When ordered WSeS0.5Te0.5 in Cm, monoclinic is calculated with rVV10, the energy of formation is -0.4 eV/atom.
When Tl2LiYI6 in Fm-3m, cubic is calculated with hybrid DFT (HSE06), the energy of formation is -1.2 eV/atom.
We ran MACE-MPA-0+D3(BJ) (machine-learned potential) on ordered Mg0.25Hg0.25Zn0.5Se in P3m1, trigonal and found that its energy of formation is -0.7 eV/atom.
When CsAgBr2 in R-3m, rhombohedral is calculated with DFT (PBEsol), the energy of formation is -1.1 eV/atom.